r2SCAN run on Th2CuSi3 in P-6m2 finished: electronic density of states at the Fermi level N(E_F) = 0.37 per eV per atom
r2SCAN run on Hf3Pd2AuAl3 in P-62m, no. 189 finished: electronic density of states at the Fermi level N(E_F) = 0.46 per eV per atom
r2SCAN run on NiPt3 in I4/mmm, no. 139 finished: electronic density of states at the Fermi level N(E_F) = 1.24 per eV per atom
r2SCAN run on Y2Mg3In4 in Cmce, no. 64 finished: electronic density of states at the Fermi level N(E_F) = 0.46 per eV per atom
r2SCAN run on Nb2V3Si4 in P2_1/c, no. 14 finished: electronic density of states at the Fermi level N(E_F) = 0.69 per eV per atom
r2SCAN run on La6Mg23Te in Fm-3m, no. 225 finished: electronic density of states at the Fermi level N(E_F) = 0.60 per eV per atom
r2SCAN run on La6NiAu2N in P2_1/c, no. 14 finished: electronic density of states at the Fermi level N(E_F) = 0.79 per eV per atom
r²SCAN+U run on SrAcCoO4 in Ama2, no. 40 finished: electronic density of states at the Fermi level N(E_F) = 0.11 per eV per atom
r2SCAN run on Mg2Co12As7 in P-6, no. 174 finished: electronic density of states at the Fermi level N(E_F) = 0.24 per eV per atom
r²SCAN+rVV10 run on Y8Sn3Te4S in R-3m, no. 166 finished: electronic density of states at the Fermi level N(E_F) = 0.27 per eV per atom
r2SCAN run on ZnSc5S8 in F-43m, no. 216 finished: electronic density of states at the Fermi level N(E_F) = 0.30 per eV per atom
r2SCAN run on SrLaPt2 in P4/mmm, no. 123 finished: electronic density of states at the Fermi level N(E_F) = 0.40 per eV per atom
r2SCAN run on ScZr2GaC in P4/mmm, no. 123 finished: electronic density of states at the Fermi level N(E_F) = 0.43 per eV per atom
r2SCAN run on La3AgIn12 in P4/mmm, no. 123 finished: electronic density of states at the Fermi level N(E_F) = 0.34 per eV per atom
r2SCAN run on Sr2Pt2Zn in Immm, no. 71 finished: electronic density of states at the Fermi level N(E_F) = 0.43 per eV per atom
r2SCAN run on Sc3Rh2Ga3Ge in P-62m, no. 189 finished: electronic density of states at the Fermi level N(E_F) = 0.51 per eV per atom
r2SCAN run on VZn5 in Cmmm, no. 65 finished: electronic density of states at the Fermi level N(E_F) = 0.31 per eV per atom
r2SCAN run on Y3Cu6Ga5 in Immm, no. 71 finished: electronic density of states at the Fermi level N(E_F) = 0.47 per eV per atom
r2SCAN run on Sc3ZrIr4 in R-3m, no. 166 finished: electronic density of states at the Fermi level N(E_F) = 0.44 per eV per atom
r2SCAN run on Ba2Pt6InGa in R-3m finished: electronic density of states at the Fermi level N(E_F) = 0.20 per eV per atom
r2SCAN run on FePt4 in C2, no. 5 finished: electronic density of states at the Fermi level N(E_F) = 0.61 per eV per atom
r²SCAN+rVV10 run on Cs5PtBi2 in R-3m, no. 166 finished: electronic density of states at the Fermi level N(E_F) = 0.49 per eV per atom
r2SCAN run on MgAuAl in Pnma, no. 62 finished: electronic density of states at the Fermi level N(E_F) = 0.32 per eV per atom
r2SCAN run on Sc2AgAu in Fm-3m, no. 225 finished: electronic density of states at the Fermi level N(E_F) = 0.61 per eV per atom
r2SCAN run on Mg12In5Ga2 in C2/m finished: electronic density of states at the Fermi level N(E_F) = 0.33 per eV per atom
r2SCAN run on BaPdPtSn in R3m, no. 160 finished: electronic density of states at the Fermi level N(E_F) = 0.56 per eV per atom
r2SCAN run on La5MgIn3 in P6_3/mcm, no. 193 finished: electronic density of states at the Fermi level N(E_F) = 0.72 per eV per atom
r2SCAN run on MnNi6Rh in P4/mmm, no. 123 finished: electronic density of states at the Fermi level N(E_F) = 0.96 per eV per atom
r2SCAN run on HfCrGe in P-62m, no. 189 finished: electronic density of states at the Fermi level N(E_F) = 0.45 per eV per atom
r2SCAN run on LaMg2Ir2 in I4/mmm, no. 139 finished: electronic density of states at the Fermi level N(E_F) = 0.40 per eV per atom
r2SCAN run on Ho2Nb3Ge4 in Pnma, no. 62 finished: electronic density of states at the Fermi level N(E_F) = 0.33 per eV per atom
r2SCAN run on NaIrIn5 in P4/mmm, no. 123 finished: electronic density of states at the Fermi level N(E_F) = 0.35 per eV per atom